Simulation summary

Compound  Symmetry  Method  Result
CuAs2O4  P4_2/mbc  r2SCAN  hole effective mass along the c axis 1.0 m₀
TaNbGaC  P-3m1  r2SCAN  (ρλ)_max (worst transport axis) 34.3 ×10⁻¹⁶ Ω m²
Fr2SnCl4  I4/mmm  HSE06  calculated energy band gap 2.03 eV
MgAl2TeSe3  P1  r2SCAN+rVV10 shifted to the HSE06 gap  E_onset (direct absorption, α = 1/μm) 3.54 eV; calculated offset of the absorption onset above the band gap 0.38 eV; E_onset (direct absorption, α = 10/μm) 4.05 eV; direct-transition absorption coefficient α(589 nm) 0.00 per μm; ideal solar cell efficiency for a 0.5 μm thick absorber with direct absorption only 1.3 %